DFT results

clean GaAs(110) surface, Cl atom (bonded to Ga of the surface) of reacted Cl2 (split into Cl (on As) and Cl (on Ga)), areal coverage of 0.74 per square nanometer by PBEsol ΔSCF on r²SCAN+rVV10 geometries (remark: its lab check passed, but had no case like this; other products may be lower) => Cl 2p3/2 core ionization energy (relative to the vacuum level of the surface with no adsorbate, calibrated using one experimental peak) 202.92 eV